Simulation summary

- near-interfacial O_i defect in the SiO2-on-4H-SiC(1-100) structure, 0.1 Å into the amorphous SiO2 from interface 2, bonded to 1 C + 2 Si at charge +2, bonded to 2 Si at charge -2: HSE06 (remark: one site in one model; this method missed its lab check) Hubbard U of the defect level, U_eff, with q = +1 as the middle charge state 0.71 eV
- O vacancy in the vicinity of the a-Al2O3/a-ZrO2 interface, 0.0 Å into the amorphous Al2O3 from interface 1, at a site bonded to 2 Al + 1 Zr: HSE06 (remark: one site in one model; not converged with the cell's size; an unsure charge correction; a lower structure may be missing; this method missed its lab check) Hubbard U of the defect level, U_eff, with q = +1 as the middle charge state 0.28 eV
- H interstitial in amorphous In-Hf-O (In:Hf = 5:1), 155-atom sample no. 6: HISS + transition-state theory with r2SCAN prefactors (remark: a learned potential made the glass; the activation energy is too high, to judge by measurements on In-Ga-Zn oxides) activation energy E_a for diffusion of the defect with charge +1 between 100 and 400 °C 1.75 eV, log10 of the frequency factor D_0 for diffusion in cm²/s, charge +1, 100–400 °C -0.1
- amorphous Ga-Zn oxide (Ga:Zn = 2:1), O atom (bonded to 2 Ga and 2 Zn; 2.72 Å from the defect) at an O vacancy holding two H (charge +2; as one H on metal and a hydroxyl; the missing O was bonded to 2 Ga and 1 Zn; nearest metals Ga at 1.7 Å, Zn at 2.0 Å, Ga at 2.5 Å, Zn at 2.9 Å and Ga at 3.1 Å): r2SCAN (remark: such values missed their lab check; a learned potential made the glass; includes a lasting rearrangement of the glass) NQCC C_Q for ¹⁷O -4.14 MHz, electric field gradient asymmetry parameter 0.32